First-principles data

1. MoVSn$_2$S$_8$ (P3m1, trigonal), Te replacing S (Te$_{\mathrm{S}}$) (site 2 of 8), 1/32 substitution: PBEsol+DMFT largest lasting moment of a d shell in the paramagnet 0.735 μB, largest instantaneous moment of a d shell 1.917 μB
2. Hf$_4$CoAg (P4/mmm, tetragonal), Cd replacing Ag (CdAg), 1/4 substitution: PBEsol+DMFT largest lasting moment of a d shell in the paramagnet 0.509 μB, largest instantaneous moment of a d shell 1.502 μB
3. zinc titanium nitride (ZnTiN$_2$) (Pna2$_1$, orthorhombic), (010)-oriented surface, 9.7 Å thick: PBEsol+DMFT largest lasting moment of a d shell in the paramagnet 0.036 μB, largest instantaneous moment of a d shell 1.357 μB
4. NiTa$_2$F$_{12}$ (P$\bar{1}$, triclinic), sheet, 1-layer-thick film: PBEsol+DMFT largest lasting moment of a d shell in the paramagnet 1.927 μB, largest instantaneous moment of a d shell 1.946 μB
5. γ′-TiCo$_3$: PBEsol+DMFT largest lasting moment of a d shell in the paramagnet 0.378 μB, largest instantaneous moment of a d shell 1.616 μB, mass enhancement of the quasiparticles 1.678
6. MgFe$_3$C (Pm$\bar{3}$m, cubic): PBEsol+DMFT largest lasting moment of a d shell in the paramagnet 1.016 μB, largest instantaneous moment of a d shell 1.943 μB, mass enhancement of the quasiparticles 2.786
7. MoCu (P4/mmm): PBEsol+DMFT largest lasting moment of a d shell in the paramagnet 0.136 μB, largest instantaneous moment of a d shell 1.761 μB, mass enhancement of the quasiparticles 1.103
8. Cr$_2$Rh (Fd$\bar{3}$m, cubic): PBEsol+DMFT largest lasting moment of a d shell in the paramagnet 0.176 μB, largest instantaneous moment of a d shell 1.935 μB